DFT results

When the etch step (*Si)2(*SiCl)SiCl + H2O(g) → (*Si)2(*SiCl)Si(OH) + HCl(g) (H2O replacing Cl) on Si(100)-(2×1), with one Cl on each dimer atom (1.18 nm² cell) is calculated with HSE06-D3(BJ)//r²SCAN+rVV10 (remark: its k-points omit Γ, so the gap may be too wide), the lowest unoccupied level of the slab (after the step, with any gaseous product gone, relative to vacuum) is -4.40 eV.